AgBiSCl2 (Cmcm, #63) was studied in DFT (PBEsol), where its elastic Debye temperature equals 203.0 K.